Simulation summary

formula	space group	case	theory	density of states within about 0.4 eV of the Fermi level [states/eV per atom]
SrCa2MgAu4	R-3m	-	DFT-PBEsol	0.533
AlB2-type YB₂	-	substitutional Re on the Y site, 1/18 substitution	vdW-DF-cx	0.302
Sc₅Ag₄Cd	P4/mmm	-	DFT-PBEsol	1.014
BaZrIr	P4/nmm	neutral antisite Ir on the Zr sublattice, supercell of 24 atoms	DFT-PBEsol	0.871